Computed values

At the HSE12 level, the (110) surface of MgHgSe2 (I-42d) (4.2 Å film) shows an ionization energy of 6.6 eV.

At the rVV10 level, a 2D sheet of Sb3AsS6 (P21/m) (2 layers) shows an ionization energy of 5.4 eV.

At the HSE level, a (100)-oriented surface of ordered HgSe0.5Te0.5 (Pmn21) (6.7 Å film) shows an ionization energy of 5.5 eV.

At the r²SCAN level, the (110) surface of Li2CaBr4 (C2/m) (12.1 Å film) shows an ionization energy of 7.3 eV.

At the LDA level, the (101) surface of Tl2SeBr6 (I4/m) (17.7 Å film) shows an ionization energy of 6.8 eV.

According to r²SCAN+D3(BJ), a sheet of InClBr2 (C2) (3 layers) has an ionization energy of 7.7 eV.

At the HSE12+SOC level, a (11-20)-oriented surface of Na2ThF6 (P-31m) (5.6 Å film) shows an ionization energy of 9.6 eV.

At the HSE level, a (100)-oriented surface of Pb2OF2 (P42/nmc) (8.2 Å film) shows an ionization energy of 7.1 eV.

According to HSE12, a (100)-oriented surface of BaMgY2O5 (Immm) (3.8 Å film) has an ionization energy of 5.3 eV.

At the TASK level, a (010)-oriented surface of ZrSSe (Pnma) (7.7 Å film) shows an ionization energy of 5.8 eV.

According to rVV10, a 2D sheet of cadmium dibromide (R-3m) (4 layers) has an ionization energy of 7.3 eV.

At the HSE level, the (100) surface of AgSbS2 (Pnma) (12.4 Å film) shows an ionization energy of 6.1 eV.

According to MS-B86bl, a (010)-oriented surface of CaAg2GeF8 (Cmmm) (7.6 Å film) has an ionization energy of 6.2 eV.

At the r²SCAN level, a (11-20)-oriented surface of CsNaCd2Sb2 (P-3m1) (12.1 Å film) shows an ionization energy of 3.7 eV.

According to LDA, a 2D sheet of gallium monoselenide has an ionization energy of 5.7 eV.

According to HISS, a (100)-oriented surface of Rb2CdSnTe4 (I-42m) (4.4 Å film) has an ionization energy of 6.0 eV.

At the HSE level, a (11-20)-oriented surface of ordered AlP0.75As0.25 (P3m1) (5.8 Å film) shows an ionization energy of 6.2 eV.

According to TM, a (001)-oriented surface of Ca2GeS4 (Fddd) (11.3 Å film) has an ionization energy of 6.1 eV.

According to GGA-PBEsol, a (11-20)-oriented surface of Rb2NaMnH6 (P-3m1) (5.9 Å film) has an ionization energy of 1.9 eV.

At the TASK level, a sheet of Ca2CdI6 (P-31m) (2 layers) shows an ionization energy of 7.2 eV.

According to r²SCAN+D3(BJ), a (010)-oriented surface of Ta3O7F (Cmmm) (10.7 Å film) has an ionization energy of 5.8 eV.

According to GGA-PBEsol, the (010) surface of AgBi2Se3Cl (P21/m) (6.1 Å film) has an ionization energy of 5.4 eV.

According to vdW-DF2, a 2D sheet of indium(II) telluride (R-3m) (1 layer) has an ionization energy of 5.7 eV.

According to r²SCAN+rVV10, a (11-20)-oriented surface of corundum-type diindium trioxide (R-3c) (11.0 Å film) has an ionization energy of 6.9 eV. Experiment gives In2O3 (Ia-3) an ionisation energy of 8.15 eV.

According to vdW-DF2, a (110)-oriented surface of zinc monoxide (I4/m) (11.6 Å film) has an ionization energy of 6.3 eV. Experiment gives ZnO (P63mc) an ionisation energy of 7.82 eV (photothreshold).

At the HISS level, a (010)-oriented surface of copper germanium selenide (Cmc21) (10.1 Å film) shows an ionization energy of 5.9 eV.

At the WC level, a (110)-oriented surface of cadmium difluoride (P42/mnm) (7.2 Å film) shows an ionization energy of 8.2 eV. When CdF2 (Fm-3m) is measured, the ionisation energy is 11.7 eV (photoemission threshold, Ar-sputtered and annealed surface, UPS).

At the optPBE-vdW level, a (100)-oriented surface of ordered Cs0.2Rb0.8F (C2/m) (11.6 Å film) shows an ionization energy of 5.3 eV.

According to HSE, the (010) surface of Be2HgZnS4 (Cm) (3.7 Å film) has an ionization energy of 7.1 eV.

According to GGA-PBEsol, a (10-11)-oriented surface of potassium metatantalate (R-3) (13.6 Å film) has an ionization energy of 6.0 eV.

At the GGA-PBEsol level, a (010)-oriented surface of BeZnSe2 (Pmc21) (6.6 Å film) shows an ionization energy of 5.7 eV.

According to GGA-PBEsol, a (001)-oriented film of LaBiO4 (about 10 Å thick (on the ordered crystal's own axes)) has an ionization energy of 5.8 eV.